| compound | system | method | shortest Zr-Rh distance from the solute [angstrom] | shortest Zr-Al distance from the solute [angstrom] | Zr solute Voronoi volume [Å³] |
|---|---|---|---|---|---|
| Zr substituting for Al at the Σ5 (310)[001] symmetric tilt grain boundary in CsCl-type RhAl | most stable site, one solute atom per 0.84 nm² | r²SCAN | 2.73 | 3.03 | 16.5 |